DFT results

r2SCAN on r2SCAN+rVV10 geometries predicts that intact adsorbed Hf(OiPr)4 on (0001) surface of β-Si3N4 with NH2 and NH coverages of 6.0 and 6.0 nm⁻² (θ = 0.67 nm⁻²) has a shift of the vacuum level by the adsorbate (relative to the adsorbate-free surface) of 0.23 eV.

r2SCAN on r2SCAN+rVV10 geometries gives reacted B2H6 (rearranged) on pristine monoclinic ZrO2(-111) (θ = 0.75 nm⁻²) (remark: other products may be lower) a shift of the vacuum level by the adsorbate (relative to the adsorbate-free surface) of 0.35 eV.

r2SCAN on r2SCAN+rVV10 geometries gives reacted SiH3(NiPr2) (split into C6H16NSi (on O) and H (on Si)) on amorphous SiO2 surface at a coverage of 4.1 OH per nm² (θ = 0.69 nm⁻²) (remark: one small patch, and a learned potential made the glass; the surface is metastable, as it has a lower form; other products may be lower) a shift of the vacuum level by the adsorbate (relative to the adsorbate-free surface) of -0.63 eV.

r2SCAN on r2SCAN+rVV10 geometries gives intact adsorbed HF on amorphous Al2O3 surface at a coverage of 7.2 OH per nm² (θ = 0.90 nm⁻²) (remark: one small patch, and a learned potential made the glass; the surface is metastable, as it has a lower form; at best metastable, as a reacted form is lower) a shift of the vacuum level by the adsorbate (relative to the adsorbate-free surface) of 0.38 eV.